tetragonal CsLu2CAs [P4mm, no. 99]; PET-OMat-S (machine-learned potential); E_form: -0.40 eV atom⁻¹
TmNi3Al2 [P6/mmm]; DFT (PBE); E_form: -0.63 eV atom⁻¹